- single-layer GeSe with the SnS-type structure, at -2% strain along the armchair axis with the other axis held, uniform polarization reversal at fixed lattice, s is the path length over all atoms: r2SCAN+rVV10 (remark: not checked against measurements) off-centre displacement of the metal atoms along the armchair axis at s = 0.15 Å 0.47 Å, off-centre displacement of the metal atoms along the armchair axis at s = 0.37 Å 0.32 Å, off-centre displacement of the metal atoms along the armchair axis at s = 0.56 Å 0.18 Å, off-centre displacement of the metal atoms along the armchair axis at s = 0.82 Å 0.02 Å, off-centre displacement of the metal atoms along the armchair axis at s = 0.99 Å 0.00 Å